With RPBE on PBEsol geometries, we obtain for Ru_W at a ⟨100⟩-type edge dislocation in tungsten (W) in No. 229 (dislocation with b = ⟨100⟩ lying along ⟨011⟩ in the (011) slip plane, defect–image distance 8.9 Å along the line) (remark: the same calculation in r2SCAN missed its lab check) a binding energy to the dislocation (positive = attractive) of 1.54 eV.